DFT results

Formula & Space group & System & lab value & Theory & Result \\
\hline
Na3PSe4 & Pmn21 & - & - & HLE17 & computed lowest direct bandgap 2.428 eV \\
trigonal Ba$_{3}$CaSi$_{2}$O$_{9}$ & #164 & - & - & r2SCAN & ΔE$_{f}$ -2.77 eV atom⁻¹ \\
rhombohedral Sc$_{4}$AgNi$_{2}$Li & #166 & - & - & r2SCAN+rVV10 & computed bandgap 0.00 eV \\
orthorhombic Y$_{3}$Li$_{4}$Ge$_{4}$ & #71 & at the lattice parameters of Y$_{3}$Cu$_{4}$Ge$_{4}$ & - & PBEsol & computed bandgap 0.00 eV \\
tetragonal LiSr$_{4}$TaNb$_{2}$O$_{12}$ & #139 & - & - & mBJ & computed bandgap 3.39 eV \\
trigonal SnSe$_{2}$ & #164 & at the lattice parameters of SnS$_{2}$ & unstrained SnSe2 (CdI2 type, P-3m1): smallest direct gap = 1.62 eV (single crystal, 300 K, forbidden direct transitions, optical absorption edge) & r2SCAN & computed lowest direct bandgap 1.538 eV \\
tetragonal BaRu$_{2}$SiP & #107 & -3% strain applied along the [001] axis & - & LDA & cell volume per atom 18.5 Å^3/atom \\
Ca2Sc3Se6 & C2/m & on the lattice of Ca2Sc3S6 & - & PBEsol & DOS near E$_{F}$ (about ±0.4 eV) 0.246 states/eV per atom; G$_{H}$ 49.04 GPa; VRH Young's modulus 124.8 GPa; VRH Poisson's ratio 0.272; polycrystalline longitudinal sound velocity 5.582 km s⁻¹; transverse elastic wave velocity in the polycrystal 3.123 km s⁻¹ \\
hexagonal MgNi$_{2}$Te$_{3}$ & #182 & - & - & PBEsol+DMFT & max. long-lived d moment (PM state) 0.233 Bohr magnetons; largest unscreened (instantaneous) d-shell local moment 1.007 Bohr magnetons; quasiparticle mass enhancement 1.604 \\
CsAgAu2Se2 & C2/m & C2/m order with 33% unlike pairs & - & PBEsol+D3(BJ) & computed bandgap 1.87 eV \\
monoclinic Sc$_{2}$GeSe & #15 & - & - & r2SCAN & cell volume per atom 20.9 Å^3/atom \\
K2Zn2STeSe & No. 8 & using the K2Cd2STeSe cell parameters & - & PBEsol & average nearest-neighbor distance 2.648 angstrom; ⟨d⟩ from the Zn site to its 4 NNs 2.578 angstrom \\
hexagonal W$_{2}$N$_{3}$ & #194 & under uniaxial strain of +3.6% in the [0001] direction, other dimensions fixed & - & rVV10 & computed bandgap 0.00 eV \\
rhombohedral In$_{4}$Al$_{2}$P$_{3}$Sb$_{2}$As & #146 & - & - & evGW@r2SCAN & computed lowest direct bandgap 0.507 eV \\
Pt6Pd5Si & Cmmm & - & - & r2SCAN & cell volume per atom 14.8 Å^3/atom \\
rhombohedral Ba$_{2}$MgB$_{2}$O$_{6}$ & #166 & - & - & r2SCAN & CBM effective mass 0.85 m_e \\